Computed values

compound; case; functional; remark; ΔBE(O 1s) relative to the O mean in the defect-free film [eV]
a-InGaZnO₄ (low density, 4.75 g/cc); "O atom (neighbours Ga at 1.79 Å (which has 4 O), Ga at 1.80 Å (3 O); 2.81 Å from the defect) at an O vacancy holding one H (charge -1; as H on metal; the missing O was bonded to 2 In, 1 Ga and 1 Zn; nearest metals Ga at 1.7 Å, Zn at 2.6 Å, In at 2.6 Å, In at 3.0 Å and Zn at 3.4 Å)"; r2SCAN ΔSCF; "not checked against measurements; a learned potential made the glass; it may ionize in a larger cell; metals trap two of the electrons, and in HSE06 such forms are almost never as stable as charge +1; includes a lasting rearrangement of the glass; without the cell's charged background, about 0.2 eV higher per unit of positive charge"; -0.62